First-principles data

r2SCAN + transition-state theory predicts that low-density a-InGaZnO4 (4.75 g/cm³) with interstitial H (independent structural model 5 with 168 atoms) (remark: a learned potential made the glass; the activation energy is too high, to judge by measurements) has a base-10 logarithm of the defect diffusivity in cm²/s at 100 °C in the +1 charge state of -21.6, a base-10 logarithm of the defect diffusivity in cm²/s at 200 °C in the +1 charge state of -17.3, a base-10 logarithm of the defect diffusivity in cm²/s at 300 °C in the +1 charge state of -14.4 and a base-10 logarithm of the defect diffusivity in cm²/s at 400 °C in the +1 charge state of -12.5.